First-principles data

K2GeO3 [Cmc21, #36] by r²SCAN => main component V_zz of the EFG tensor at K -0.88 ×10²¹ V/m², quadrupole asymmetry parameter for potassium 0.74, absolute value of the nuclear quadrupole coupling constant of potassium 1.28 MHz, highest pure quadrupole resonance frequency of potassium 0.694 MHz, main component V_zz of the EFG tensor at Ge -12.0 ×10²¹ V/m², quadrupole asymmetry parameter for germanium 0.65
Sc3MnZn2 [P4/mmm, #123] by r²SCAN => main component V_zz of the EFG tensor at Mn 1.67 ×10²¹ V/m², quadrupole asymmetry parameter for manganese 0.00, absolute value of the nuclear quadrupole coupling constant of manganese 13.3 MHz, highest pure quadrupole resonance frequency of manganese 4.00 MHz, main component V_zz of the EFG tensor at Zn -0.34 ×10²¹ V/m², quadrupole asymmetry parameter for zinc 0.00
SrMgNiH4 [P213, #198] by r²SCAN => main component V_zz of the EFG tensor at Sr 6.99 ×10²¹ V/m², quadrupole asymmetry parameter for strontium 0.00, absolute value of the nuclear quadrupole coupling constant of strontium 51.6 MHz, highest pure quadrupole resonance frequency of strontium 8.59 MHz, main component V_zz of the EFG tensor at Mg 2.66 ×10²¹ V/m², quadrupole asymmetry parameter for magnesium 0.00
Zr2TiPd4As4 [Pm, #6] by r²SCAN => main component V_zz of the EFG tensor at Ti -1.31 ×10²¹ V/m², quadrupole asymmetry parameter for titanium 0.38, absolute value of the nuclear quadrupole coupling constant of titanium 7.85 MHz, highest pure quadrupole resonance frequency of titanium 1.66 MHz